First-principles data

We ran HSE06 on r2SCAN geometries on an O atom (bonded to 3 In and 1 Zn at 1.98 to 2.23 Å) in amorphous In-Ga-Zn-O (In:Ga:Zn = 3:1:2) (quenched, defect-free, sample ID 1) (remark: such values missed their lab check; a learned potential made the glass) and found that its quadrupole coupling C_Q of ¹⁷O is 2.25 MHz.
When an O atom (bonded to 2 Ga and 1 Zn; to 3 Ga and 1 Zn without the defect; 2.90 Å from the defect) at an O vacancy (charge 0; the missing O was bonded to 3 Ga; nearest metals Ga at 1.4 Å, Ga at 1.5 Å, Ga at 2.1 Å, Ga at 3.2 Å and Ga at 3.3 Å) in amorphous Ga-Zn oxide (Ga:Zn = 5:1) is calculated with LAK on r2SCAN geometries (remark: such values missed their lab check; a learned potential made the glass), the quadrupole coupling C_Q of ¹⁷O is 3.32 MHz.
When an O atom (bonded to 2 In and 1 Zn; 2.91 Å from the defect) at interstitial H (charge +1; as a hydroxyl; nearest metals Zn at 2.4 Å, Zn at 2.4 Å, In at 2.7 Å, In at 2.7 Å and In at 2.7 Å) in amorphous InGaZnO4 of low density (5.24 g/cm³) is calculated with HSE06 on r2SCAN geometries (remark: such values missed their lab check; a learned potential made the glass), the quadrupole coupling C_Q of ¹⁷O is 4.39 MHz.
When an O atom (bonded to 3 In and 1 Ga at 1.91 to 2.29 Å) in a-InGaO (In:Ga = 3:1) (quenched, defect-free, sample ID 2) is calculated with LAK on r2SCAN geometries (remark: such values missed their lab check; a learned potential made the glass), the quadrupole coupling C_Q of ¹⁷O is -2.33 MHz.
When an O atom (bonded to 2 In and 2 Zn at 1.95 to 2.22 Å) in amorphous In-Ga-Zn-O (In:Ga:Zn = 1:1:4) (quenched, defect-free, sample ID 3) is calculated with LAK on r2SCAN geometries (remark: such values missed their lab check; a learned potential made the glass), the quadrupole coupling C_Q of ¹⁷O is -1.95 MHz.
We ran HSE06 on r2SCAN geometries on an O atom (bonded to 3 In at 2.11 to 2.14 Å) in In₂O₃ in the amorphous phase (quenched, defect-free, sample ID 2) (remark: such values missed their lab check; a learned potential made the glass) and found that its quadrupole coupling C_Q of ¹⁷O is 5.24 MHz.
We ran LAK on r2SCAN geometries on an O atom (bonded to 4 In at 2.12 to 2.35 Å) in a-InZnO (In:Zn = 5:1) (quenched, defect-free, sample ID 2) (remark: such values missed their lab check; a learned potential made the glass) and found that its quadrupole coupling C_Q of ¹⁷O is 2.28 MHz.
When an O atom (bonded to 1 In, 1 Ga and 2 Zn; 2.73 Å from the defect) at an O vacancy holding one H (charge -1; as H on metal; the missing O was bonded to 2 In, 1 Ga and 1 Zn; nearest metals Zn at 1.9 Å, In at 2.0 Å, In at 2.5 Å, Ga at 2.6 Å and Zn at 3.2 Å) in amorphous In-Ga-Zn oxide (In:Ga:Zn = 2:1:2) is calculated with HSE06 on r2SCAN geometries (remark: such values missed their lab check; a learned potential made the glass; metals trap two of the electrons, and in HSE06 such forms are almost never as stable as charge +1), the quadrupole coupling C_Q of ¹⁷O is -1.69 MHz.